Calculated properties

Q: What does GLLB-SC give for Sr2AsBr (I41/amd)?
A: The hole mass (harmonic mean over directions) is 0.839 m_e.

Q: What does hybrid DFT (HSE06) give for SiGe4C3 (I-42m, tetragonal)?
A: The calculated band gap is 1.09 eV.

Q: What does DFT (LDA) give for Y substituting for Mo (Y_Mo) in D019 Ir3Mo (substitution level 1/6) (remark: doubtful: it includes the strain energy of another functional's geometry)?
A: The substitution energy is -0.45 eV.

Task: estimate the PBEsol+DMFT result for ilmenite-type NbLiO3.
Answer: largest lasting moment of a d shell in the paramagnet 0.000 μB and largest instantaneous moment of a d shell 1.366 μB

Q: What does r²SCAN+rVV10 give for Zn3Ni2IrZr3 (P-62m, hexagonal)?
A: The density of states within about 0.4 eV of the Fermi level is 0.662 states/eV per atom.

Q: What does DFT (r2SCAN) give for Sb substituting for As (Sb_As) (site 4 of 4) in Al7P3As4 (P1, triclinic) (substitution level 1/8)?
A: The lattice constant a is 3.978 Å, the lattice constant b is 6.885 Å, the lattice constant c is 11.92 Å, the mean distance from the doped site to its 4 nearest neighbours is 2.602 Å and the change in volume per atom is 1.873 %.

Q: What does DFT-PBEsol give for Pd substituting for Co (Pd_Co) in InPt6Co (Pmmm, orthorhombic) (substitution level 1/4)?
A: The substitution energy is 0.19 eV.

Q: What does DFT-PBEsol give for Zr substituting for Ta in β-TaNO (P21/c) (1 in 8)?
A: The substitution energy is 0.44 eV.

Q: What does HSE12s give for a (10-10)-oriented slab of SnInPd4Ca2 (~8 Å thick, outermost Ca replaced by Eu)?
A: The density of states within about 0.2 eV of the Fermi level is 0.417 states/eV per atom, the spin polarisation near the Fermi level is -1.81 % and the largest spin moment on one atom is 6.999 μB.

Q: What does hybrid DFT (HSE06) give for Hf substituting for Sc (Hf_Sc) (11-fold site) in RuSc6Te2 (P31m, trigonal) (substitution level 1/18) (remark: doubtful: the cells may differ in a second way, such as a distortion that only some of them made, so their differences needn't come from the stated change)?
A: The density of states within about 0.4 eV of the Fermi level is 0.622 states/eV per atom.

Q: What does hybrid DFT (HSE06) give for Cu substituting for Ru (Cu_Ru) (8-fold site) in Al4CoRhRu2 (R3m, rhombohedral) (substitution level 1/8) (remark: doubtful: the cells may be in different spin or electronic states, so their differences needn't come from the stated change)?
A: The substitution energy is -0.21 eV.

Q: What does hybrid DFT (HSE06) give for Bi substituting for Ge (Bi_Ge) in FeCu2GeSe4 (Fmm2, orthorhombic) (substitution level 1/4)?
A: The net spin moment of the cell is 0.004 μB and the largest spin moment on one atom is 3.455 μB.

Task: estimate the SOGGA result for Sn2InCu6Pd6 (C2/m, monoclinic) (remark: doubtful: it includes the strain energy of another functional's geometry).
Answer: formation energy -0.28 eV/atom

Q: What does DFT (r2SCAN) give for a (010) slab of WVTaSi6 (Fmm2, orthorhombic) (11.9 Å thick)?
A: The surface energy is 2.18 J/m2.

Q: What does DFT (r2SCAN) give for a (11-20) slab of Bi2Sn2Cu3Au (P3m1, trigonal) (10.7 Å thick)?
A: The mean distance to the nearest neighbour is 2.615 Å, the distance between the film's outermost nuclei is 8.860 Å and the shortest distance between two atoms is 2.439 Å.

Q: What does DFT (r2SCAN) give for a neutral Mo-on-Ru antisite (8-fold site) in Mo2Ru4CuAl (R-3m) (32-atom cell)?
A: The density of states within about 0.4 eV of the Fermi level is 0.405 states/eV per atom.